## Cu₂HgSiSeS₃ in Cm
HSE06+SOC results
carrier concentration n = p in the undoped material at 900 K: 9.2e+15 cm⁻³

## RbSc₅Te₈ in C2/m
r²SCAN+SOC results
remark: The undoped crystal's own electrons and holes change the coefficient by 10 μV/K or more up to 10¹⁹ per cm³ at 600 K and up to 10¹⁹ at 900 K, and the second set's often at heavier doping and lower temperature too. Those values hang on the gap, and on giving electrons and holes the same relaxation time. r2SCAN usually makes a gap too narrow. HSE06 gives these bands a gap of 0.71 eV
carrier concentration n = p in the undoped material at 300 K: 1.5e+16 cm⁻³
carrier concentration n = p in the undoped material at 600 K: 1.8e+18 cm⁻³
carrier concentration n = p in the undoped material at 900 K: 1.3e+19 cm⁻³